At the rev-vdW-DF2 level, SiH(CH$_{3}$)$_{3}$ adsorbed on the Mo(110) surface precovered with 5.3 × 10^14 Br atoms/cm² (1.12 nm² of surface per periodic cell) (remark: the layer rearranges into a higher form than its reference, and a lower one may exist) shows a shortest interfacial H–Mo bond, adsorbate H to surface Mo of 2.02 Å, a d$_{max}$(C-Si) within the adsorbate of 1.88 Å and a r(Si–H) within the adsorbate of 1.56 Å. According to r2SCAN+rVV10, a t-Hf$_{0.5}$Zr$_{0.5}$O$_{2}$ (112) slab in vacuum (P42/nmc, 8 cation layers) (indexing cell: 3.6 × 3.6 × 5.2 Å, cation order: alternating Hf/Zr planes, HCl coverage: 3 per 37 Å² cell on each face) (remark: not checked against measurements; it may have no barrier to the lower form; sensitive to the arrangement of H; only metastable) has an effective coordination number (ECoN) of cation layer 7 from the higher-vacuum-level surface of 6.3 and an effective coordination number (ECoN) of cation layer 8 from the higher-vacuum-level surface of 6.4. According to r2SCAN meta-GGA, B on N's site in BN (F-43m) (net spin 0 μB at charge +4 and 1 μB at charge +3) (remark: one charge is never the lowest (negative U); an unsure charge correction; such values missed their lab check) has an emission FWHM at 0 K for electron capture in charge state +4 of 0.64 eV. According to harmonic transition-state theory on r2SCAN+rVV10//rev-vdW-DF2, the decomposition of surface-bound HCOOH to surface-bound COOH and H on Ru(0001) with 5.9 coadsorbed CH$_{3}$ per nm² (1.02 nm² of surface per periodic cell) (remark: the same calculation in rev-vdW-DF2 missed its lab check on clean surfaces' barriers; any barrier to entering the layer is left out) has a log10(reaction probability per collision from the gas) at 300 °C, site blocking by the layer ignored of -0.1. At the HSE06 on r2SCAN geometries level, an O atom (bonded to 2 In and 2 Zn; 3.26 Å from the defect) at an O vacancy (charge +2; the missing O was bonded to 1 In and 3 Zn; nearest metals Zn at 1.9 Å, Zn at 2.3 Å, Zn at 2.4 Å, In at 2.5 Å and In at 3.3 Å) in a-In-Zn-O (cation ratio In:Zn = 2:1) (remark: such values missed their lab check; a learned potential made the glass) shows an oxygen-17 quadrupolar coupling C_Q of 2.02 MHz. According to PBE0-D3(BJ)/SMD//B3LYP-D4, Si–O bond cleavage in SiF$_{3}$-OSiH$_{3}$ (a cluster model of SiO$_{2}$) by H$_{3}$PO$_{4}$ in aqueous solution (no extra explicit waters, [etchant] = 1 mol/L, by an associative mechanism) (remark: this method missed its lab check; the change with temperature is unreliable) has a log10 of the Eyring rate constant per bond (s⁻¹) at 80 °C and 1 M etchant of 3.0 and a log10 of the Eyring rate constant per bond (s⁻¹) at 160 °C and 1 M etchant of 3.2. At the ωB97M-V//r2SCAN+rVV10 level, ClF3 adsorbed on Si(111), with one Cl on each top Si atom (coverage 0.87 per nm², reacted: split into Cl (on Si), 2 × F (on Si) and SiFCl2 (with Cl2Si from the surface, unbound), 3 Cl-F bonds opened) (remark: not checked against measurements; other products may be lower) shows a ΔE$_{ads}$, reactive, from the gas phase (exothermic < 0) of -9.33 eV. According to HSE06 ΔSCF on r2SCAN+rVV10 geometries, a Zn atom (in C2H5Zn; bonded to C, and to O of the surface) of the adsorbed product of the step ZnEt2 → ZnEt* + Et* on bare wurtzite ZnO(10-10) (coverage 0.75 per nm²) (remark: its lab check passed, but had no case like this; the product may have lower forms) has a Zn 2p3/2 core-level shift with respect to the substrate line of 1.49 eV. At the PBE0-D3(BJ)/SMD//B3LYP-D4 with 12 explicit outer waters level, the aqueous equilibrium [Ta(C2H3O2)(OH)5]⁻ ⇌ [TaO(C2H3O2)(OH)4]²⁻ + H⁺ (ligand, in any protonation state: acetate) (remark: the same calculation in ωB97M-V/SMD missed its lab check; the method's mean absolute error on like measurements is 2.2 log units) shows a −log₁₀ K$_{a}$ (T = 25 °C) of 7.2. At the PBEsol on r2SCAN geometries level, In on V's site in V2AlC (P63/mmc) (remark: not checked against measurements) shows a heat of solution of indium (references: bulk In and bulk V) of 4.01 eV. According to r2SCAN+rVV10, the band of the symmetric Mo-O stretch of O bonded to Mo (one mode per cell) at the reacting site before the step O-H* + O-MoO2Cl* → (O)2MoO2* + HCl (earlier: MoO2Cl2 binds at O-H and loses Cl as HCl) on amorphous InGaZnO$_{4}$ with a surface OH density of 6.9 nm⁻² (cell covering 1.2 square nanometres) (remark: not checked against measurements; one small patch, and a learned potential made the glass) has an integrated IR absorption intensity per cell, polarised along the surface normal of 37 km/mol. At the LAK on r2SCAN geometries level, the P42/mnm phase of SnO$_{2}$ containing 1.1×10²¹ vanadium atoms per cm³ in place of 4.17% of its tin atoms (without spin-orbit coupling, periodic arrangement of neutral dopant atoms, undoped bulk r2SCAN cell dimensions) (remark: not checked against measurements) shows a centroid of the second-lowest minority-spin V d band in the conduction band, measured from the valence band maximum of 3.85 eV, an E$_{min}$ − E$_{VBM}$ of the second-lowest minority-spin V d level in the conduction band of 3.74 eV, an upper limit of the second-lowest minority-spin vanadium d level inside the conduction band, above the VBM of 3.96 eV, an occupation of the second-lowest V-d state within the conduction band (minority-spin channel) of 0.0 % and a vanadium fraction of the second-lowest minority-spin V d-derived level in the conduction band of 72 %.